| Compound | Space group | System | Method | Remark | Result |
|---|---|---|---|---|---|
| Nb3Ag | Pm-3n | (211) facet | r²SCAN+rVV10 | - | surface energy 2.37 J/m2 |
| tetragonal BaCu2S2 | - | - | r2SCAN | - | density 5.71 g/cc; ΔE vs. competing phases 12 meV atom⁻¹; cohesive energy E_c 4.26 eV atom⁻¹ |
| FeIrSb5Te | C2/m | - | r2SCAN | - | formation energy -0.20 eV atom⁻¹ |
| MgVS2 | R-3m | temperature: 300, mass of: V, mass: 24.3 | Boltzmann equation in r²SCAN+rVV10, with V's mass set to 24.3 | - | average phonon linewidth-to-frequency ratio at 300 K from the r2SCAN Boltzmann transport equation with the mass of one element modified 1.00 %; relative coherence contribution to the lattice thermal conductivity at 300 K (BTE, r2SCAN, one element's mass changed) 2.00 %; four-phonon scattering fraction for heat-carrying modes at 300 K from the Boltzmann transport equation with r2SCAN and an altered atomic mass for one element 20.0 %; phonon MFP at 50% κ_L accumulation at 300 K from the r2SCAN BTE with the atomic mass of one element modified 17.3 nm |
| ZrWO4 | R-3m | - | r²SCAN+U | - | formation energy -2.88 eV atom⁻¹ |
| NdCrOSeS | C2/m | temperature: 300 | HSE06 | - | four-phonon scattering rate normalized to the total rate for heat-carrying phonons at 300 K (BTE at the HSE06 level) 5.0 %; cutoff MFP giving half of the total lattice thermal conductivity at 300 K by the BTE with the HSE06 hybrid functional 39.3 nm; increase in lattice thermal conductivity on isotopic purification at 300 K (HSE06) 3.8 % |
| MgHg3Te4 | P-43m | temperature: 300 | Boltzmann equation in PET-MAD, on a structure that the potential relaxed and DFT didn't | - | mean lattice thermal conductivity κ_L at 300 K (BTE, machine learning potential) 0.95 W/(m·K); κ_ph at 300 K along the most thermally conductive direction, from the BTE using a machine learning potential (MLP) 0.95 W/(m·K); κ_L along the lowest-κ direction at 300 K (MLIP, BTE) 0.95 W/(m·K); ratio of largest to smallest principal lattice thermal conductivity at 300 K from the phonon Boltzmann equation with a machine-learnt potential 1.00; MLIP-BTE average κ_lat at 300 K with no isotope scattering 0.96 W/(m·K); average phonon broadening relative to mode frequency at 300 K from the BTE with a machine-learning force field 6.59 % |
| HfZnAl2 | P4/mmm | - | PBEsol | - | formation energy -0.40 eV atom⁻¹ |
| Bi3Re3O11 | Pn-3 | gap: HSE06, wavelength: 248, period: 100, width: 30, height: 150 | r²SCAN, with independent particles | - | real part of the film's complex refractive index at 248 nm 2.46; film extinction coefficient at 248 nm 1.36 |
| LiNi6O7 | C2/m | double counting: following, bands: r2scan, kelvin: 600 | r²SCAN+DMFT at 600 K, paramagnetic, with an assumed rate for phonons | - | dc resistivity ρ at T = 600 K (DMFT) 368 micro-ohm cm |
| V2WO6 | P42/mnm | - | r²SCAN+U | - | magnetic moment per atom 0.00 Bohr magnetons per atom |
| Al2Si2O7 | C2/c | temperature: 300 | r2SCAN | - | c-axis phonon thermal conductivity κ_ph at T = 300 K (Boltzmann transport equation, r²SCAN meta-GGA) 23.04 W/(m·K) |
| K5Re(CN)6 | C2/m | - | r²SCAN+rVV10 | - | magnetic moment per atom 0.00 Bohr magnetons per atom |
| MgRh2PdBi2 | Cmmm | spin-orbit: if heavy | Ziman's formula (on r²SCAN's electron-phonon coupling, with PBEsol's spin-orbit correction) | - | phonon-limited TCR at 300 K (r2SCAN, including any SOC correction) 0.344 % per K |
| B2 TbAl | - | - | r2SCAN | 4f moments left out | magnetic moment per atom 0.00 Bohr magnetons per atom |
| Na2BeSe2 | P-4m2 | - | r2SCAN | - | formation energy -1.03 eV atom⁻¹ |